Simulation summary

Compound & Space group & Functional & Volume [Å³ per atom] \\
\hline
Na3Tl4Pb & I-42d, #122 & DFT (r2SCAN) & 28.0 \\
La3UGe8 & P-4m2, #115 & DFT (PBE) & 23.6 \\
CsNi2OF5 & I-4m2, #119 & r²SCAN+U & 14.4 \\
CsAuSc2S4 & P-3m1, #164 & DFT (r2SCAN) & 24.4 \\